clean Cu$_2$O(111) surface, surface Cu atom (bonded to O, and to I of the adsorbate; 0.6 Å below the adsorbate-free surface's top heavy atom; one of 2 alike) beside reacted SiH2I2 (split into H2ISi (on Cu and O) and I (on Cu)), surface coverage 0.81 nm⁻²
functional: PBEsol ΔSCF on r2SCAN+rVV10 geometries
remark: its lab check passed, but had no case like this; another termination may be more stable; the surface is metastable, as it has a lower form; includes a rearrangement of the slab; other products may be lower; less sure for a transition metal in a compound
Cu 2p3/2 binding energy shift relative to the substrate peak: 0.40 eV